Calculated properties

HSE06 on r2SCAN geometries predicts that an O atom (bonded to 3 Ga at 1.82 to 2.01 Å) in amorphous Ga-Zn-O with Ga:Zn = 5:1 (defect-free, quenched sample 3) (remark: such values missed their lab check; a learned potential made the glass) has a quadrupole coupling C_Q of ¹⁷O of 7.04 MHz.

GGA-PBEsol gives a 5-atom Ni cluster on monolayer MoTe2 (lowest form found, unreacted with the surface) (remark: the same calculation in r2SCAN+rVV10 missed its lab check; an atom lies within the surface; rests on an intact structure that is metastable against reacting with the surface) an energy per atom relative to the bulk metal of 1.53 eV and a binding energy per atom against free atoms (positive if bound) of 3.93 eV.